DFT results

Al<sub>2</sub>GaP<sub>2</sub>Sb in Imm2, #44 by GW (G0W0@PBE) => computed VBM–CBM gap 1.48 eV
HfS<sub>2</sub> in Fd-3m, #227 by PBE => electron band mass 0.32 m0